First-principles data

Within GGA-PBEsol, Y7RhZr8N16 (#2) is found to have a bulk modulus of 218 GPa.